Computed values

1. nitratine (nitrate of soda) in R-3c, no. 167, biaxial ε∥ = -3%, (0001) plane: DFT (PBE) lowest zone-center optical phonon frequency (negative if imaginary) 60.47 cm^-1, orientationally averaged electronic relative permittivity εr,∞ 2.230, orientationally averaged refractive index in the long-wavelength limit 1.493, refractive index difference ne − no -0.227 [experiment: unstrained NaNO3 (nitratine, R-3c): refractive index 1.5 (at 589 nm, mean refractive index); unstrained NaNO3 (soda-niter, R-3c): size of the birefringence 0.251 (single crystal, at 589 nm)]
2. GeSi3 in R3m, +1% biaxial strain in the (0001) plane: DFT (r2SCAN) lowest zone-center optical phonon frequency (negative if imaginary) 101.0 cm^-1
3. C15 HfV2 in Fd-3m, no. 227: PET-MAD-S 1.6 (machine-learned potential) lowest zone-center optical phonon frequency (negative if imaginary) -53.51 cm^-1
4. graphite (carbon) in P6_3/mmc, no. 194, biaxial ε∥ = +0.5%, (0001) plane: optB88-vdW lowest zone-center optical phonon frequency (negative if imaginary) 51.97 cm^-1